With r2SCAN molecular dynamics, we obtain for one impact of a neutral 25 eV Ar atom on (2×1)-reconstructed silicon (100) surface with one fluorine atom bonded to each dimer atom (incident along the normal, aimed at a point 0.1 Å from the middle of the widest gap between the top atoms, on a line that passes 1.89 Å from Si 1.2 Å below the top and 0.15 Å from Si 2.5 Å below the top, slab at 0 K, depths below the host's highest atom, negative above it) (remark: one trajectory, not a mean) a projectile d<sub>NN</sub> (t = 1.2 fs) of 3.28 Å, a projectile d<sub>NN</sub> (t = 7.1 fs) of 2.96 Å, a projectile d<sub>NN</sub> (t = 13 fs) of 2.76 Å, a projectile d<sub>NN</sub> (t = 18.9 fs) of 2.71 Å, a projectile d<sub>NN</sub> (t = 24.9 fs) of 2.75 Å and a projectile d<sub>NN</sub> (t = 31 fs) of 2.35 Å.

With r2SCAN molecular dynamics, we obtain for one impact of a neutral 8 eV He atom on clean (100) surface of tungsten (incident along the normal, on a line that passes 1.19 Å from W at the top and 1.11 Å from W 1.5 Å below the top, slab at 0 K, depths below the host's highest atom, negative above it) (remark: one trajectory, not a mean) a projectile d<sub>NN</sub> (t = 0.7 fs) of 3.48 Å, a projectile d<sub>NN</sub> (t = 4 fs) of 2.88 Å, a projectile d<sub>NN</sub> (t = 7.3 fs) of 2.30 Å, a projectile d<sub>NN</sub> (t = 10.8 fs) of 1.78 Å, a projectile d<sub>NN</sub> (t = 14.7 fs) of 1.43 Å and a projectile d<sub>NN</sub> (t = 19.4 fs) of 1.74 Å.

Calculations on one impact of a neutral 6.8 eV Xe atom on clean (111) surface of platinum (incident at 45° from the normal, on a line that passes 1.61 Å from Pt at the top and 1.20 Å from Pt at the top, slab at 0 K, depths below the host's highest atom, negative above it) with r2SCAN molecular dynamics (remark: one trajectory, not a mean) yield a projectile d<sub>NN</sub> (t = 108.4 fs) of 2.32 Å, a projectile d<sub>NN</sub> (t = 133.7 fs) of 2.50 Å, a projectile d<sub>NN</sub> (t = 187.5 fs) of 2.77 Å, a projectile d<sub>NN</sub> (t = 239.9 fs) of 3.11 Å, a projectile d<sub>NN</sub> (t = 316.7 fs) of 4.14 Å and a projectile d<sub>NN</sub> (t = 368.3 fs) of 4.65 Å.

With r2SCAN molecular dynamics, we obtain for one impact of a neutral 14 eV Ar atom on (0001) surface of graphite (incident at 45° from the normal, on a line that passes 2.00 Å from C at the top and 1.01 Å from C at the top, slab at 0 K, depths below the host's highest atom, negative above it) (remark: one trajectory, not a mean) a projectile d<sub>NN</sub> (t = 45.6 fs) of 2.17 Å, a projectile d<sub>NN</sub> (t = 57.7 fs) of 2.57 Å, a projectile d<sub>NN</sub> (t = 69.6 fs) of 2.73 Å, a projectile d<sub>NN</sub> (t = 81.5 fs) of 3.12 Å, a projectile d<sub>NN</sub> (t = 93.2 fs) of 3.47 Å and a projectile d<sub>NN</sub> (t = 105 fs) of 3.70 Å.